crystal	symmetry	case	functional	band gap of the bands used, in HSE06 with spin-orbit coupling [eV]
NaCu₂AsSe₄	I4̄2m, no. 121	temperature: 600, bands: hse06, carriers: holes, doping: 19	r²SCAN's bands fitted to HSE06's (with spin-orbit coupling)	1.19